First-principles data

Mg3GaAlO6 in R3m, neutral Ga vacancy, 44-atom cell by HSE03 -> theoretical width of the largest electronic gap close to EF 2.987 eV, theoretical occupied-unoccupied gap 0.000 eV, total spin moment ms of the cell 3 μB, maximum site-projected spin moment 0.672 μB